Calculated properties

Zn3AuIr2 (No. 10) | TM | DOS within ~0.4 eV of EF: 0.229 states/eV per atom
wurtzite-stannite Cu2MgSiS4, rhenium incorporated on the copper sublattice (Re_{Cu}), 1 of 8 replaced | PBEsol | M_tot per cell: 2 Bohr magnetons
CuAgAsO4 (No. 82), neutral copper-on-silver antisite defect (Cu_{Ag}), supercell of 28 atoms | BEEF-vdW | M_tot per cell: 3.927 Bohr magnetons | maximum local spin moment: 0.510 Bohr magnetons
NiCoGe4 (No. 69), neutral nickel vacancy (V_{Ni}), 24 atoms per supercell, pure elements as reference | PET-OMat-S (machine-learned potential) | E_form: 0.64 eV
Ti3Ca2O8(110) surface (No. 12), thickness t = 5.2 Å | r2SCAN+D3(BJ) | valence band maximum below the vacuum level: 6.93 eV
CsH4AlO2F4 (C2/c), neutral H interstitial, 24-atom cell, from the pure elements | r2SCAN | E_form: 2.50 eV
In3B2PAs4(100) surface (No. 44), thickness t = 3.8 Å | r2SCAN | E_vac − E_CBM: 3.95 eV
BiCaLi(001) surface (No. 62), thickness t = 12.6 Å | r2SCAN | surface formation energy: 0.71 J m⁻²
In2Ti2N(11-20) surface (No. 166), thickness t = 10.9 Å | PBEsol | E_vac − EF: 3.78 eV
ZnHg3Se2Te2(11-20) surface (No. 160), thickness t = 8.8 Å | HISS | valence band maximum below the vacuum level: 5.88 eV
V3Ta2Hf2C7 (No. 160), nitrogen incorporated on the carbon sublattice (N_{C}) (site 5 of 7), dopant: N, 14.3% | PBEsol | DOS within ~0.4 eV of EF: 0.371 states/eV per atom
WTa2C3 (No. 139) | MACE-MPA-0 (machine-learned potential) | lowest zone-centre optic mode frequency (negative when imaginary): 50.89 1/cm